First-principles data

| Crystal | Space group | System | Functional | Remark | Result |
|---|---|---|---|---|---|
| MgNi4As2 | P42/mnm | neutral Ni_Mg defect, 28-atom supercell, elemental reference states | MACE-MPA-0 (machine-learned potential) | - | defect formation energy 0.8 eV |
| Ba3Sr4 | I4/mmm | Ta_Sr defect (next to 6 Ba and 8 Sr), 1-in-20 replacement | r2SCAN+SOC | - | DOS within ~0.4 eV of EF 1.505 states/eV per atom |
| (010) YSc2PtGa3Ge2 surface | Amm2 | 17.8 Å thin film | DFT-r2SCAN | - | avg. NN distance rNN 2.660 angstrom; separation of the film's two opposite outermost atomic planes 16.40 angstrom; shortest interatomic contact 2.552 angstrom |
| ScRhNi4 | F-43m | neutral v_Sc defect, 24-atom supercell | SCAN+rVV10 | - | DOS within ~0.4 eV of EF 1.149 states/eV per atom; near-EF spin polarization -59.13 %; M_tot per cell 12.38 μ_B; highest spin magnetic moment among all atomic sites 0.714 μ_B |
| (001) RuRh2 surface | I4/mmm | 22.7 Å thin film | DFT-PBEsol | - | work function φ 5.0 eV |
| In4Ga3As4Sb3 | Cm | - | DFT-HSE06 | - | calculated occupied-unoccupied gap 0.063 eV |
| RbO8 | C2/m | neutral Rb vacancy, 36-atom cell | DFT-HSE06 | - | DOS within ~0.4 eV of EF 0.196 states/eV per atom |
| chalcopyrite ZnSiAs2 | - | Te_As defect, dopant: Te, 25% | DFT-r2SCAN | - | cell length c 11.60 angstrom; average nearest-neighbor distance at the 4-coordinate dopant site 2.655 angstrom; per-atom volume change ΔV/V0 6.959 % |
| PbAt2 | R-3m | sheet, 3 layers | DFT-PBEsol | - | calculated energy gap 1.7 eV |
| Ba2MgH6 | Fm-3m | Ag substituting for Mg, 1 in 8 | DFT-PBEsol | doubtful: the moment doesn't fit the electron count, so bands are partly filled on this k-mesh | calculated largest gap near EF 1.037 eV; calculated occupied-unoccupied gap 0.000 eV |
| α′-Ag3In | Pm-3m | - | DFT-HSE06 | - | DOS within ~0.4 eV of EF 0.263 states/eV per atom |
| MgScIrNi | F-43m | Fe substituting for Ir, 1 in 8 | DFT-HSE06 | - | DOS within ~0.4 eV of EF 0.303 states/eV per atom |